First-principles data

crystal; space group; system; functional; result
TaNbMoP₃; Amm2, No. 38; -2% uniaxial deformation along [100]; r2SCAN meta-GGA; "lattice constant a 6.400 Å; lattice constant b 3.317 Å; lattice constant c 17.30 Å; density 8.368 g/cm³; mean distance to the nearest neighbour 2.482 Å; shortest distance from Nb to its first shell of neighbours 2.508 Å"
In₂GeSiO₇; Cm, No. 8; +1.6% (100) biaxial strain; GGA-PBEsol; "lattice constant a 6.490 Å; lattice constant b 8.910 Å; lattice constant c 4.926 Å; density 5.279 g/cm³; mean distance to the nearest neighbour 1.771 Å; shortest distance from Ge to its first shell of neighbours 1.763 Å"
Cu₅In; P6̄m2, No. 187; -; GGA-PBEsol; "lattice constant a 2.737 Å; lattice constant c 12.37 Å; density 8.945 g/cm³; mean distance to the nearest neighbour 2.538 Å"
LuPrSn₆; P4/mmm, No. 123; -0.8% (001) biaxial strain; GGA-PBE; "lattice constant a 4.705 Å; lattice constant c 9.464 Å; density 8.149 g/cm³; mean distance to the nearest neighbour 3.306 Å; shortest distance from Sn to its first shell of neighbours 3.300 Å; longest distance from Sn to its first shell of neighbours 3.374 Å"